| formula | system | method | remark | reaction energy of the ligand's uptake [eV] |
|---|---|---|---|---|
| fluorinated (-111) surface of monoclinic HfO2 with 18.3 F atoms per nm² | reaction Hf(hfac)* + F* + Hhfac(g) → Hf(hfac)2* + HF(g) at a top Hf atom (originally bonded to already come out onto the surface, 6.3 Å from its site, and has 6 F), after surface restructuring, in a cell of 1.31 nm² | RPBE//r2SCAN+rVV10 | not checked against measurements; crowded by its periodic images; the surface has many rebuilt forms, and lower ones may exist; the surface is metastable, as it has a lower form | -0.13 |
| MnCl2(10-14) | reaction Mn(acac)* + Cl* + Hacac(g) → Mn(acac)2* + HCl(g) at a top Mn atom (originally bonded to 5 Cl), 1.58 nm² cell | ωB97M-V//r2SCAN+rVV10 | not checked against measurements | 0.00 |
| adsorbate-free MgO(100) | reaction Mg* + Hacac(g) → Mg(acac)* + H* (on O) at a top Mg atom (originally bonded to 5 O), surface unit cell of 1.41 nm² | r2SCAN+rVV10 | not checked against measurements | -1.45 |
| (110) CuI | reaction Cu* + pyridine(g) → Cu(py)* (py = pyridine) at a top Cu atom (originally bonded to 3 I), surface unit cell of 1.52 nm² | r2SCAN+rVV10 | not checked against measurements; includes a rearrangement of the surface | -1.07 |
| amorphous HfF4 | reaction Hf* + F* + HI(g) → HfI* + HF(g) at a top Hf atom (originally bonded to 6 F), 1.39 nm² cell | ωB97M-V//r2SCAN+rVV10 | not checked against measurements; one site of one small amorphous model | 0.30 |
| fivefold site of GaF3(01-12) | reaction Ga(OCH3)2* + F* + Si(CH3)3(OCH3)(g) → Ga(OCH3)3* + SiF(CH3)3(g) at a top Ga atom (originally bonded to 5 F), surface unit cell of 2.01 nm² | rev-vdW-DF2//r2SCAN+rVV10 | not checked against measurements; a state may be metastable | 0.03 |
| a-Al2O3 surface, F surface density 7.2 nm⁻² | reaction Al(CO)* + CO(g) → Al(CO)2* at a top Al atom (originally bonded to 2 O and 2 F), surface unit cell of 1.11 nm² | rev-vdW-DF2//r2SCAN+rVV10 | not checked against measurements; a state may be metastable; one patch of a glass that a learned potential made; the surface is metastable, as it has a lower form | 0.56 |
| fluorinated bixbyite In2O3(111), with 3.4 F per nm² | reaction In(HCOO)* + F* + HCOOH(g) → In(HCOO)2* + HF(g) at a top In atom (originally bonded to 3 O and 3 F), 1.78 nm² cell | HSE06-D3(BJ)//r2SCAN+rVV10 | not checked against measurements; a state may be metastable | -0.05 |
| (0001) LaF3 | reaction La* + F* + HBr(g) → LaBr* + HF(g) at a top La atom (originally bonded to 9 F), surface unit cell of 1.33 nm² | RPBE//r2SCAN+rVV10 | not checked against measurements | 0.05 |
| (101) surface of α-cristobalite SiO2 with 4.9 F/nm² | reaction Si* + F* + SiI4(g) → SiI* + SiFI3(g) at a top Si atom (originally bonded to 3 O and 1 F), surface unit cell of 1.63 nm² | rev-vdW-DF2//r2SCAN+rVV10 | not checked against measurements | 0.18 |
| LaCl3(10-10) | reaction La* + NH3(g) → La(NH3)* at a top La atom (originally bonded to 8 Cl), 1.96 nm² cell | r2SCAN+rVV10 | not checked against measurements | -1.23 |
| adsorbate-free CaO(100) | reaction Ca* + HCOOH(g) → Ca(HCOO)* + H* (on O) at a top Ca atom (originally bonded to 5 O), surface unit cell of 1.37 nm² | HSE06-D3(BJ)//r2SCAN+rVV10 | not checked against measurements | -2.38 |
| β-ZrF4(100) with one added ZrF4 unit | reaction Zr(CH3)* + F* + Al(CH3)3(g) → Zr(CH3)2* + AlF(CH3)2(g) at the added Zr atom (originally bonded to 6 F), 1.54 nm² cell | r2SCAN+rVV10 | not checked against measurements | 0.25 |
| α-phase AlF3(11-20) | reaction Al(acac)2* + F* + Sn(acac)2(g) → Al(acac)3* + SnF(acac)(g) at a top Al atom (originally bonded to 5 F), surface unit cell of 1.39 nm² | ωB97M-V//r2SCAN+rVV10 | not checked against measurements; a state may be metastable | 0.04 |
| (100) LiF | reaction Li* + F* + CH4(g) → Li(CH3)* + HF(g) at a top Li atom (originally bonded to 5 F), surface unit cell of 1.18 nm² | HSE06-D3(BJ)//r2SCAN+rVV10 | not checked against measurements | 3.46 |
| (001) SnF4 | reaction Sn(CH3)3* + F* + CH4(g) → Sn(CH3)4* + HF(g) at a top Sn atom (originally bonded to 6 F), surface unit cell of 1.65 nm² | RPBE//r2SCAN+rVV10 | not checked against measurements; a state is an ion pair, not a neutral adsorbed molecule; a state may be metastable | 1.48 |